First-principles data

DFT (r2SCAN) gives interstitial Te in zinc-blende CdTe in F-43m (charge 0) (remark: such values missed their lab check, which had only other elements) an initial-state Te 3d core-level binding-energy shift relative to the perfect crystal, averaged over 2 atoms 4.9 Å from the defect center of 0.09 eV, an initial-state Cd 3d core-level binding-energy shift relative to the perfect crystal, averaged over 2 atoms 5.3 Å from the defect center of 0.00 eV and an initial-state Cd 3d core-level binding-energy shift relative to the perfect crystal, averaged over 2 atoms 5.4 Å from the defect center of -0.01 eV.